First-principles data

Ga on Al's site next to a vacancy of O in alpha-Al2O3 (space group R-3c) (charge +1, spin 1/2, about C1 symmetry, nucleus: O with 3 Al at 1.83 to 1.98 Å and 1 Ga at 2.05 Å, 2.05 Å from the atom with the most spin) was studied in r2SCAN on HSE06 geometries (remark: this charge is never the stable one), where its quadrupolar coupling constant χ of oxygen-17 equals 2.81 MHz and its Voronoi spin population of the atom equals 0.050 electrons.
Within PBE0-D3(BJ)/SMD//B3LYP-D4, Si-H bond oxidation by aqueous peracetic acid (Si cluster model SiH(SiH<sub>3</sub>)(OH)-H) (3 further explicit waters, etchant at 1 mol/L, multistep oxidation) (remark: this method missed its lab check; in ωB97M-V/SMD it lies below a neighboring minimum, so is no barrier from that side) is found to have a ΔG<sub>TS1</sub> vs. isolated reactants (Si–O bond making plus 2 H transfers, T = 25 °C) of 61.8 kJ mol⁻¹.